Calculated properties

Q: What does HLE16 give for Al2LuO6Y [P-3m1] (on the lattice of YLuSc2O6)?
A: The theoretical band-gap energy is 4.06 eV.

Q: What does r2SCAN give for NiPt [Pmma] (at 6 GPa)?
A: The longest Pt–neighbour distance in the first coordination sphere is 2.746 Å and the ΔV/V is -2.474 %.

Q: What does r2SCAN give for C15 Pt2Pu?
A: The net magnetization is 1.75 Bohr magnetons per atom.

Task: estimate the rMS-RPBEl result for BiPTl2 [I-42d].
Answer: DOS near EF (about ±0.2 eV) 0.118 states/eV per atom

Q: What does EAM (force field) give for Pd3Ni7 [C2/m]?
A: The lowest zone-centre optic mode frequency (negative when imaginary) is 79.39 1/cm.

Task: estimate the PBEsol result for scheelite-type zirconium(IV) silicate (-0.75% biaxial strain in the (110) plane) (remark: doubtful).
Answer: electron band mass 3.47 m0

Task: estimate the PBEsol result for NaTaF6 (sodium hexafluorotantalate) [Fm-3m] (+3% biaxial strain in the (111) plane).
Answer: energy difference ΔE with respect to the unstrained lattice 1.982 meV/atom and mean in-plane stress σ∥ (positive = tensile) 0.594 GPa

Q: What does r2SCAN+SOC give for LaPb2Ru2Sr [P4mm]?
A: The volume is 26.4 Å3/atom.